Calculations on polar orthorhombic (Pca21) ZrO2 with Ce on 6.25% of the cation sites ((111) film at -3% biaxial strain, one quasi-random Zr30Ce2O64 cell) with r2SCAN+rVV10 yield a volume per cation of 33.27 Å³, an average polar anion displacement relative to the fluorite structure of 0.289 Å and a mean biaxial stress (tension positive) of -12.4 GPa.

Calculations on polar orthorhombic (Pca21) HfO2 with Ti on 3.12% of the cation sites (stress-free, one quasi-random Hf31TiO64 cell, uniform polarization reversal with oxygen crossing the cation planes, through Pbcm) with r2SCAN+rVV10 yield a volume per cation at the transition state of 32.15 Å³ and a calculated band-gap energy (at the transition state) of 3.6 eV.

With HSE06 ΔSCF on r2SCAN+rVV10 geometries, we obtain for a C atom (in C3H11HfO6Ti; bonded to 3 H and O; one of 3 alike) of the adsorbed product of the step Hf-O-H* + Ti(OMe)4 → Hf-O-Ti(OMe)3* + MeOH (earlier: HfCl4 binds at O-H and loses Cl as HCl, then H2O replaces the grafted group's Cl with OH, releasing HCl (three times)) on silanol-terminated SiO2 (α-cristobalite, (101) face) with 4.9 single ≡Si–OH sites per nm² (coverage 0.61 per nm²) (remark: its lab check passed, but had no case like this; the product may have lower forms) a binding energy E_b of the carbon 1s level with respect to the vacuum level of the surface without adsorbates (calibrated to one measured line) of 292.63 eV.

Calculations on bond cleavage in Ta(NH)I2* yielding TaNI2* + H* on ε-TaN(10-11) terminated by N atoms with harmonic transition-state theory on RPBE//rev-vdW-DF2 yield a log10(k_f/s⁻¹) at 200 °C of 3.1, a log10(k_f/s⁻¹) at 300 °C of 4.8, a log10(k_f/s⁻¹) at 400 °C of 6.0 and a base-10 logarithm of the per-site reverse rate constant in s⁻¹ at 300 °C and unit coverages of -1.0.

With HSE06, we obtain for Sb on Si's site next to interstitial Si in diamond cubic Si (Fd-3m) (charge 0, spin 1/2, about Cs symmetry, nucleus: Si with 4 Si at 2.30 to 2.36 Å, 3.69 Å from the atom with the most spin, mean of 2 alike) (remark: the isotropic part lacks core polarization) an isotropic hyperfine interaction with the ²⁹Si nucleus of -34.6 MHz and an axial spin-dipolar term b of the ²⁹Si A-tensor (A∥ = a_iso + 2b) of -2.03 MHz.

With RPBE, we obtain for a single Co adatom on the Co/Mo(110) surface alloy with 25% Co in the top layer (remark: not checked against measurements; the added element's arrangement is assumed) a surface migration energy by the hopping mechanism, easiest direction of 0.629 eV and an E_a for exchange with a surface atom of 0.886 eV.

Calculations on F interstitial in amorphous In-Ga-Zn-O (In:Ga:Zn = 3:2:1) (at a site where it rests at charge -1 as a fluoride ion, with F bonded to Ga at 2.04 Å, In at 2.21 Å, Fermi level at the conduction band minimum, against ½F2) with HSE06 (relaxed in HSE06) (remark: a learned potential made the glass; not checked against measurements; one site in one model) yield a defect formation energy, q = -1 of -3.02 eV.

With r²SCAN, we obtain for an O atom (bonded to 2 In, 1 Ga and 1 Zn; 3.02 Å from the defect) at an O vacancy (charge 0; the missing O was bonded to 1 In, 1 Ga and 1 Zn; nearest metals Zn at 1.6 Å, Ga at 1.9 Å, In at 1.9 Å, Ga at 2.6 Å and Ga at 3.0 Å) in InGaZnO4 in the amorphous phase (remark: such values missed their lab check; a learned potential made the glass) a C_Q (e²qQ/h) of ¹⁷O of -2.17 MHz and a η (EFG) of 0.25.

Calculations on NiBi3 (Pnma) (r2SCAN structure, axes b < a < c) with r2SCAN + spin-orbit coupling (remark: without dispersion, so weakly bound layers or chains may lie too far apart) yield a v_F (Fermi-surface average) of 4.29 ×10⁵ m/s.

Calculations on the reaction 2 CuAl2(s) + Al(CH3)2Cl(g) → 2/3 Al4C3(s) + 1/3 AlCl3(s) + 2 CuAl(s) + 3 H2(g) with RPBE//rev-vdW-DF2 (remark: this method missed its lab check, putting depositions too far uphill) yield a reaction energy (electronic) of 1.03 eV, a ΔG_rxn (200 °C, each gas at 1 bar) of 0.04 eV, a ΔG_rxn (300 °C, each gas at 1 bar) of -0.05 eV and a ΔG_rxn (400 °C, each gas at 1 bar) of -0.16 eV.

Calculations on an O atom (of a hydroxyl; neighbours Ga at 1.91 Å (which has 4 O), Zn at 1.92 Å (4 O); H at 0.988 Å; 0.99 Å from the defect) at interstitial H (charge +1; as a hydroxyl; nearest metals Zn at 2.2 Å, Ga at 2.5 Å, Ga at 2.8 Å, Zn at 2.8 Å and In at 3.0 Å) in a-InGaZnO (In:Ga:Zn = 3:1:2) with LAK ΔSCF on r2SCAN geometries (remark: a learned potential made the glass; without the cell's charged background, about 0.2 eV higher per unit of positive charge) yield an O 1s BE shift vs. mean O BE of the defect-free film of 1.82 eV.

Calculations on a neutral Mg atom interacting with a neutral Sr atom in vacuum (lowest electronic state found, head-on collision, by centre-of-mass energy) with scalar-relativistic ωB97M-V (remark: not checked against measurements) yield a closest-approach distance at 1000 eV of 0.4926 Å and a closest-approach distance at 3000 eV of 0.3207 Å.

Calculations on the extrinsic SF on (0001) in osmium (Os) (P63/mmc) with LDA on r2SCAN geometries (remark: not checked against measurements) yield a planar fault energy of 1219 mJ/m².

Calculations on the gas-phase reaction CH3NHCH2CH2N(CH3)CH3 → CH3NHCHCH2 + HN(CH3)2 with r2SCAN-D4//PBE0-D3(BJ) (remark: the same calculation in ωB97M-V missed its lab check on main-group barriers) yield a ΔH‡ at 298 K for one step of 249.9 kJ/mol.

Calculations on the reaction TaCl5 → TaCl4* + Cl* (dissociative adsorption) on bare Ru(0001) surface (1.01 nm² cell) with rev-vdW-DF2//r2SCAN+rVV10 (remark: not checked against measurements) yield an adsorption energy before reaction (negative if bound) of -3.48 eV, an E(product) − E(separated reactants) of -3.39 eV and a product energy referenced to the separated reactants, at the energetically preferred site found of -4.12 eV.

With r2SCAN-D4//ωB97X-D3(BJ), we obtain for the gas-phase reaction e + VOF → VO + F⁺ + 2e (remark: not checked against measurements) a 0 K thermochemical limit for the reaction of 23.07 eV.